[r2SCAN meta-GGA] amorphous indium gallium zinc oxide with an atomic ratio of In:Ga:Zn = 3:1:1, O atom (bonded to 2 In and 1 Ga; 2.65 Å from the defect) at interstitial H (charge -1; as H on metal; nearest metals Ga at 1.7 Å, In at 1.8 Å, Zn at 2.7 Å, In at 3.2 Å and In at 3.3 Å) (remark: not checked against measurements; a learned potential made the glass; usually not the lowest form at this charge; without the cell's charged background, about 0.2 eV higher per unit of positive charge; with the core hole its sign may differ): O 1s BE shift (initial state only) vs. mean O BE of the defect-free film = -0.33 eV, initial-state ΔBE(O 1s) vs. the same atom without the defect = -0.28 eV
[r2SCAN meta-GGA] amorphous oxide of In and Zn in the atomic ratio 1:5, O atom (bonded to 4 Zn; 2.82 Å from the defect) at an O vacancy holding one H (charge +1; as H on metal; the missing O was bonded to 1 In and 3 Zn; nearest metals Zn at 1.9 Å, Zn at 2.0 Å, In at 2.4 Å, Zn at 2.8 Å and Zn at 3.1 Å) (remark: not checked against measurements; a learned potential made the glass; without the cell's charged background, about 0.2 eV higher per unit of positive charge; with the core hole its sign may differ): O 1s BE shift (initial state only) vs. mean O BE of the defect-free film = 0.55 eV, initial-state ΔBE(O 1s) vs. the same atom without the defect = 0.17 eV
[r2SCAN meta-GGA] amorphous oxide of In and Ga in the atomic ratio 1:5, O atom (bonded to 3 Ga; to 4 Ga without the defect; 3.15 Å from the defect) at an O vacancy holding two H (charge 0; as two H on metals; the missing O was bonded to 1 In and 3 Ga; nearest metals Ga at 2.1 Å, Ga at 2.1 Å, In at 2.3 Å, Ga at 2.8 Å and In at 3.5 Å) (remark: not checked against measurements; a learned potential made the glass; with the core hole its sign may differ): O 1s BE shift (initial state only) vs. mean O BE of the defect-free film = 0.32 eV, initial-state ΔBE(O 1s) vs. the same atom without the defect = -0.34 eV
[r2SCAN meta-GGA] amorphous indium gallium zinc oxide with an atomic ratio of In:Ga:Zn = 2:1:1, O atom (bonded to 2 In and 1 Ga; 1.58 Å from the defect) at interstitial H (charge +1; as a hydroxyl; nearest metals Ga at 2.3 Å, In at 2.4 Å, Ga at 2.5 Å, Ga at 2.8 Å and In at 3.0 Å) (remark: not checked against measurements; a learned potential made the glass; without the cell's charged background, about 0.2 eV higher per unit of positive charge; with the core hole its sign may differ): O 1s BE shift (initial state only) vs. mean O BE of the defect-free film = -0.14 eV, initial-state ΔBE(O 1s) vs. the same atom without the defect = 0.34 eV
[r2SCAN meta-GGA] amorphous In-Ga-Zn oxide (In:Ga:Zn = 4:2:3), O atom (bonded to 1 In, 1 Ga and 1 Zn; 3.54 Å from the defect) at an O vacancy holding one H (charge +1; as H on metal; the missing O was bonded to 1 In, 1 Ga and 1 Zn; nearest metals Ga at 2.0 Å, Zn at 2.0 Å, In at 2.2 Å, In at 3.2 Å and In at 3.3 Å) (remark: not checked against measurements; a learned potential made the glass; includes a lasting rearrangement of the glass; without the cell's charged background, about 0.2 eV higher per unit of positive charge; with the core hole its sign may differ): O 1s BE shift (initial state only) vs. mean O BE of the defect-free film = -0.21 eV, initial-state ΔBE(O 1s) vs. the same atom without the defect = -0.08 eV
[r2SCAN meta-GGA] amorphous InGaZnO4 quenched at 3 K/ps, O atom (bonded to 2 In, 1 Ga and 1 Zn; 3.95 Å from the defect) at interstitial H (charge -1; as H on metal; nearest metals Zn at 1.7 Å, In at 1.8 Å, In at 2.8 Å, Ga at 3.3 Å and Zn at 3.5 Å) (remark: not checked against measurements; a learned potential made the glass; usually not the lowest form at this charge; without the cell's charged background, about 0.2 eV higher per unit of positive charge; with the core hole its sign may differ): O 1s BE shift (initial state only) vs. mean O BE of the defect-free film = 0.76 eV, initial-state ΔBE(O 1s) vs. the same atom without the defect = 0.07 eV
[r2SCAN meta-GGA] amorphous indium gallium zinc oxide with an atomic ratio of In:Ga:Zn = 5:1:6, O atom (neighbours In at 2.06 Å (which has 6 O), In at 2.07 Å (5 O), Zn at 2.25 Å (5 O), In at 2.27 Å (6 O)), sample 1, generated by quenching, no defect introduced (remark: not checked against measurements; a learned potential made the glass): O 1s BE shift (initial state only) vs. mean O BE of the defect-free film = -0.48 eV
[r2SCAN meta-GGA] amorphous indium gallium zinc oxide with an atomic ratio of In:Ga:Zn = 1:3:6, O atom (bonded to 1 In, 1 Ga and 1 Zn; 3.33 Å from the defect) at interstitial H (charge +1; as a hydroxyl; nearest metals Ga at 2.4 Å, Zn at 2.6 Å, Zn at 2.7 Å, Zn at 2.8 Å and Ga at 3.2 Å) (remark: not checked against measurements; a learned potential made the glass; without the cell's charged background, about 0.2 eV higher per unit of positive charge; with the core hole its sign may differ): O 1s BE shift (initial state only) vs. mean O BE of the defect-free film = -0.52 eV, initial-state ΔBE(O 1s) vs. the same atom without the defect = -0.02 eV
[r2SCAN meta-GGA] amorphous indium gallium zinc oxide with an atomic ratio of In:Ga:Zn = 10:1:1, O atom (bonded to 4 In; to 3 In without the defect; 3.76 Å from the defect) at an O vacancy holding one H (charge +1; as H on metal; the missing O was bonded to 4 In; nearest metals In at 2.2 Å, In at 2.2 Å, In at 2.3 Å, In at 2.3 Å and In at 3.4 Å) (remark: not checked against measurements; a learned potential made the glass; without the cell's charged background, about 0.2 eV higher per unit of positive charge; with the core hole its sign may differ): O 1s BE shift (initial state only) vs. mean O BE of the defect-free film = -0.04 eV, initial-state ΔBE(O 1s) vs. the same atom without the defect = 0.08 eV
[r2SCAN meta-GGA] amorphous indium gallium zinc oxide with an atomic ratio of In:Ga:Zn = 2:2:1, O atom (bonded to 2 In and 1 Ga; 3.40 Å from the defect) at interstitial H (charge -1; as H on metal; nearest metals In at 1.7 Å, In at 3.1 Å, In at 3.2 Å, Ga at 3.4 Å and Ga at 3.5 Å) (remark: not checked against measurements; a learned potential made the glass; usually not the lowest form at this charge; includes a lasting rearrangement of the glass; without the cell's charged background, about 0.2 eV higher per unit of positive charge; with the core hole its sign may differ): O 1s BE shift (initial state only) vs. mean O BE of the defect-free film = 0.29 eV, initial-state ΔBE(O 1s) vs. the same atom without the defect = 0.03 eV
[r2SCAN meta-GGA] amorphous indium gallium zinc oxide with an atomic ratio of In:Ga:Zn = 2:3:1, O atom (bonded to 2 In and 2 Zn; 3.80 Å from the defect) at an O vacancy (charge +2; the missing O was bonded to 2 In, 1 Ga and 1 Zn; nearest metals Ga at 1.7 Å, Zn at 2.1 Å, In at 2.4 Å, In at 2.5 Å and In at 3.5 Å) (remark: not checked against measurements; a learned potential made the glass; includes a lasting rearrangement of the glass; without the cell's charged background, about 0.2 eV higher per unit of positive charge; with the core hole its sign may differ): O 1s BE shift (initial state only) vs. mean O BE of the defect-free film = 0.32 eV, initial-state ΔBE(O 1s) vs. the same atom without the defect = -0.01 eV
[r2SCAN meta-GGA] amorphous oxide of In and Zn in the atomic ratio 2:1, O atom (bonded to 3 In and 1 Zn; 3.75 Å from the defect) at interstitial H (charge -1; as H on metal; nearest metals In at 1.8 Å, In at 1.9 Å, Zn at 2.9 Å, In at 3.0 Å and Zn at 3.4 Å) (remark: not checked against measurements; a learned potential made the glass; usually not the lowest form at this charge; without the cell's charged background, about 0.2 eV higher per unit of positive charge; with the core hole its sign may differ): O 1s BE shift (initial state only) vs. mean O BE of the defect-free film = -0.11 eV, initial-state ΔBE(O 1s) vs. the same atom without the defect = 0.09 eV
[r2SCAN meta-GGA] amorphous oxide of In and Zn in the atomic ratio 1:1, O atom (bonded to 3 In and 1 Zn; 2.79 Å from the defect) at an O vacancy (charge 0; the missing O was bonded to 3 In and 1 Zn; nearest metals In at 2.0 Å, In at 2.4 Å, Zn at 2.6 Å, In at 2.8 Å and Zn at 3.4 Å) (remark: not checked against measurements; a learned potential made the glass; with the core hole its sign may differ): O 1s BE shift (initial state only) vs. mean O BE of the defect-free film = 0.74 eV, initial-state ΔBE(O 1s) vs. the same atom without the defect = -0.09 eV
[r2SCAN meta-GGA] amorphous In-Ga-Zn oxide (In:Ga:Zn = 1:2:1), O atom (bonded to 3 Ga; 2.90 Å from the defect) at an O vacancy (charge +2; the missing O was bonded to 3 Ga; nearest metals Ga at 2.5 Å, Ga at 2.6 Å, Ga at 2.8 Å, Zn at 3.5 Å and Ga at 3.6 Å) (remark: not checked against measurements; a learned potential made the glass; includes a lasting rearrangement of the glass; without the cell's charged background, about 0.2 eV higher per unit of positive charge; with the core hole its sign may differ): O 1s BE shift (initial state only) vs. mean O BE of the defect-free film = 0.40 eV, initial-state ΔBE(O 1s) vs. the same atom without the defect = -0.23 eV
[r2SCAN meta-GGA] amorphous In-Ga oxide (In:Ga = 3:1), O atom (of a hydroxyl; neighbours Ga at 1.91 Å (which has 4 O), In at 2.22 Å (6 O), In at 2.27 Å (6 O); H at 0.994 Å; 0.99 Å from the defect) at interstitial H (charge +1; as a hydroxyl; nearest metals Ga at 2.3 Å, In at 2.6 Å, In at 2.8 Å, In at 3.0 Å and In at 3.0 Å) (remark: not checked against measurements; a learned potential made the glass; without the cell's charged background, about 0.2 eV higher per unit of positive charge; with the core hole its sign may differ): O 1s BE shift (initial state only) vs. mean O BE of the defect-free film = 0.59 eV, initial-state ΔBE(O 1s) vs. the same atom without the defect = 0.87 eV
[r2SCAN meta-GGA] amorphous indium gallium zinc oxide with an atomic ratio of In:Ga:Zn = 3:1:2, O atom (bonded to 1 In, 1 Ga and 1 Zn; 2.60 Å from the defect) at interstitial H (charge -1; as H on metal; nearest metals Zn at 1.6 Å, Zn at 1.7 Å, Ga at 3.1 Å, In at 3.3 Å and In at 3.3 Å) (remark: not checked against measurements; a learned potential made the glass; usually not the lowest form at this charge; without the cell's charged background, about 0.2 eV higher per unit of positive charge; with the core hole its sign may differ): O 1s BE shift (initial state only) vs. mean O BE of the defect-free film = -0.51 eV, initial-state ΔBE(O 1s) vs. the same atom without the defect = -0.33 eV
[r2SCAN meta-GGA] amorphous indium gallium zinc oxide with an atomic ratio of In:Ga:Zn = 1:3:2, O atom (bonded to 1 In, 1 Ga and 1 Zn; 3.25 Å from the defect) at interstitial H (charge +1; as a hydroxyl; nearest metals Ga at 2.5 Å, Zn at 2.7 Å, In at 2.8 Å, Ga at 3.4 Å and Ga at 3.4 Å) (remark: not checked against measurements; a learned potential made the glass; without the cell's charged background, about 0.2 eV higher per unit of positive charge; with the core hole its sign may differ): O 1s BE shift (initial state only) vs. mean O BE of the defect-free film = 0.26 eV, initial-state ΔBE(O 1s) vs. the same atom without the defect = 0.01 eV
[r2SCAN meta-GGA] amorphous oxide of In and Ga in the atomic ratio 1:1, O atom (bonded to 2 In and 2 Ga; to 1 In and 2 Ga without the defect; 3.30 Å from the defect) at an O vacancy (charge 0; the missing O was bonded to 2 In and 1 Ga; nearest metals In at 1.8 Å, In at 2.3 Å, Ga at 3.0 Å, Ga at 3.1 Å and Ga at 3.3 Å) (remark: not checked against measurements; a learned potential made the glass; with the core hole its sign may differ): O 1s BE shift (initial state only) vs. mean O BE of the defect-free film = -0.03 eV, initial-state ΔBE(O 1s) vs. the same atom without the defect = 0.20 eV
[r2SCAN meta-GGA] amorphous indium gallium zinc oxide with an atomic ratio of In:Ga:Zn = 1:1:4, O atom (neighbours Zn at 2.01 Å (which has 4 O), Zn at 2.03 Å (4 O), In at 2.14 Å (5 O), In at 2.22 Å (5 O)), sample 1, generated by quenching, no defect introduced (remark: not checked against measurements; a learned potential made the glass): O 1s BE shift (initial state only) vs. mean O BE of the defect-free film = 0.45 eV
[r2SCAN meta-GGA] amorphous indium gallium zinc oxide with an atomic ratio of In:Ga:Zn = 2:1:3, O atom (bonded to 3 In and 1 Ga; to 2 In and 1 Ga without the defect; 3.64 Å from the defect) at an O vacancy holding one H (charge -1; as H on metal; the missing O was bonded to 1 In, 2 Ga and 1 Zn; nearest metals Ga at 1.3 Å, In at 1.7 Å, Zn at 2.7 Å, Ga at 3.1 Å and Zn at 3.3 Å) (remark: not checked against measurements; a learned potential made the glass; metals trap two of the electrons, and in HSE06 such forms are almost never as stable as charge +1; without the cell's charged background, about 0.2 eV higher per unit of positive charge; with the core hole its sign may differ): O 1s BE shift (initial state only) vs. mean O BE of the defect-free film = -0.68 eV, initial-state ΔBE(O 1s) vs. the same atom without the defect = -0.06 eV
[r2SCAN meta-GGA] amorphous oxide of Ga and Zn in the atomic ratio 1:1, O atom (bonded to 1 Ga and 3 Zn; 2.81 Å from the defect) at an O vacancy holding one H (charge -1; as H on metal; the missing O was bonded to 2 Ga and 2 Zn; nearest metals Ga at 1.3 Å, Zn at 1.8 Å, Zn at 2.1 Å, Zn at 3.2 Å and Zn at 3.4 Å) (remark: not checked against measurements; a learned potential made the glass; metals trap two of the electrons, and in HSE06 such forms are almost never as stable as charge +1; without the cell's charged background, about 0.2 eV higher per unit of positive charge; with the core hole its sign may differ): O 1s BE shift (initial state only) vs. mean O BE of the defect-free film = 0.34 eV, initial-state ΔBE(O 1s) vs. the same atom without the defect = 0.06 eV
[r2SCAN meta-GGA] amorphous oxide of In and Zn in the atomic ratio 5:1, O atom (bonded to 3 In and 1 Zn; 3.11 Å from the defect) at interstitial H (charge -1; as H on metal; nearest metals In at 1.9 Å, In at 2.3 Å, Zn at 2.6 Å, Zn at 2.9 Å and In at 3.2 Å) (remark: not checked against measurements; a learned potential made the glass; usually not the lowest form at this charge; without the cell's charged background, about 0.2 eV higher per unit of positive charge; with the core hole its sign may differ): O 1s BE shift (initial state only) vs. mean O BE of the defect-free film = 0.16 eV, initial-state ΔBE(O 1s) vs. the same atom without the defect = 0.15 eV
[r2SCAN meta-GGA] amorphous Ga-Zn oxide (Ga:Zn = 1:2), O atom (bonded to 2 Ga and 2 Zn; 3.41 Å from the defect) at an O vacancy (charge +2; the missing O was bonded to 1 Ga and 2 Zn; nearest metals Zn at 2.5 Å, Zn at 2.5 Å, Ga at 2.9 Å, Ga at 3.1 Å and Ga at 3.4 Å) (remark: not checked against measurements; a learned potential made the glass; includes a lasting rearrangement of the glass; without the cell's charged background, about 0.2 eV higher per unit of positive charge; with the core hole its sign may differ): O 1s BE shift (initial state only) vs. mean O BE of the defect-free film = 0.21 eV, initial-state ΔBE(O 1s) vs. the same atom without the defect = -0.08 eV
[r2SCAN meta-GGA] amorphous oxide of In and Zn in the atomic ratio 1:3, O atom (bonded to 1 In and 3 Zn; 3.78 Å from the defect) at interstitial H (charge +1; as a hydroxyl; nearest metals Zn at 2.3 Å, In at 2.7 Å, Zn at 2.7 Å, Zn at 2.8 Å and In at 2.8 Å) (remark: not checked against measurements; a learned potential made the glass; without the cell's charged background, about 0.2 eV higher per unit of positive charge; with the core hole its sign may differ): O 1s BE shift (initial state only) vs. mean O BE of the defect-free film = -0.10 eV, initial-state ΔBE(O 1s) vs. the same atom without the defect = 0.14 eV